Q: What does r2SCAN on r2SCAN+rVV10 geometries give for intact adsorbed HfCp(NMe2)3 on Ru(0001), with a full layer of H in fcc hollows (coverage 0.99 per nm²) (remark: at best metastable, as a reacted form is lower)?
A: The work function with the adsorbate is 4.33 eV.